First-principles data

Task: estimate the r2SCAN+rVV10 result for non-polar orthorhombic (Pbcn) HfO2 with Zr on 75% of the cation sites, with the dopants filling adjacent cation planes in turn, normal to the polar phase's a axis (σ = 0, Zr24Hf8O64 supercell).
Answer: cell volume divided by the number of cation sites 36.77 Å^3

Task: estimate the r2SCAN+rVV10 result for Ti-doped orthorhombic Pbcn HfO2 with 25% of cation sites doped (zero pressure, one Hf24Ti8O64 SQS).
Answer: cell volume divided by the number of cation sites 34.89 Å^3

Q: What does r2SCAN+rVV10 give for antipolar Pbca Hf0.5Zr0.5O2 with a cation-site Ge fraction of 3.12% and an uncompensated O-site vacancy fraction of 1.56% (zero pressure, one Zr16Hf15GeO63 SQS)?
A: The cell volume divided by the number of cation sites is 33.38 Å^3.

Task: estimate the r2SCAN+rVV10 result for B1-phase AlN with Zn occupying 4.17% and Hf occupying 4.17% of cation sites (zero pressure, one Al44Zn2Hf2N48 SQS).
Answer: cell volume divided by the number of cation sites 16.97 Å^3

Q: What does r2SCAN+rVV10 give for the tetragonal polymorph of ZrO2 (P42/nmc) with 12.5% of its cation sites taken by Y and 12.5% by Ta (zero pressure, one Zr24Y4Ta4O64 SQS)?
A: The cell volume divided by the number of cation sites is 33.97 Å^3.

Q: What does r2SCAN+rVV10 give for the polar Pca2₁ phase of Hf0.5Zr0.5O2 with 12.5 cat.% Nb and N on 6.25% of anion sites (zero pressure, one Hf14Zr14Nb4O60N4 SQS)?
A: The cell volume divided by the number of cation sites is 33.25 Å^3 and the mean anion polar displacement (fluorite reference) is 0.286 Å.

Q: What does r2SCAN+rVV10 give for wurtzite Al0.75Sc0.25N containing 8.33 at.% yttrium relative to total cations ((0001) thin film, in-plane biaxial strain -1%, one Al32Sc12Y4N48 quasirandom supercell, homogeneous ferroelectric switching along the path through the planar h-BN-like configuration)?
A: The volume per cation at the transition state is 21.16 Å^3, the c/a at the transition state is 1.422 and the calculated band gap (at the transition state) is 1.87 eV.

Q: What does r2SCAN+rVV10 give for layered hexagonal Al0.75Sc0.25N doped with 8.33 cat% Y, held flat (zero pressure, one Al32Sc12Y4N48 SQS)?
A: The cell volume divided by the number of cation sites is 22.43 Å^3 and the ratio of the c to the a lattice parameter is 1.258.

Task: estimate the r2SCAN+rVV10 result for polar orthorhombic (Pca21) Hf0.5Zr0.5O2 with Al on 12.5% of the cation sites and W on 6.25% of the cation sites (zero pressure, one Hf13Zr13Al4W2O64 SQS).
Answer: cell volume divided by the number of cation sites 33.07 Å^3 and mean anion polar displacement (fluorite reference) 0.191 Å

Task: estimate the r2SCAN+rVV10 result for polar orthorhombic (Pca21) HfO2 with Y on 6.25% of the cation sites and Ta on 6.25% of the cation sites (stress-free, one quasi-random Hf28Y2Ta2O64 cell).
Answer: cell volume divided by the number of cation sites 33.30 Å^3 and mean anion polar displacement (fluorite reference) 0.285 Å

Task: estimate the r2SCAN+rVV10 result for Hf0.5Zr0.5O2:La (Pca2₁, 6.25% cation-site substitution, 1.56% of O sites vacant for charge balance) (lattice-matched to the polar phase's (001) plane under 0% biaxial strain, own minimum-energy orientation, cation disorder from a single Hf15Zr15La2O63 SQS).
Answer: cell volume divided by the number of cation sites 34.17 Å^3 and mean in-plane stress (tensile positive) 0.0 GPa

Q: What does r2SCAN+rVV10 give for tetragonal Hf0.5Zr0.5O2:Si (P42/nmc, Si at 6.25% of cations) (lattice-matched to the polar phase's (111) plane under -3% biaxial strain, own minimum-energy orientation, cation disorder from a single Hf15Zr15Si2O64 SQS) (remark: the tetragonal cell is distorted, and is tetragonal only on average)?
A: The cell volume divided by the number of cation sites is 33.31 Å^3 and the mean in-plane stress (tensile positive) is -2.0 GPa.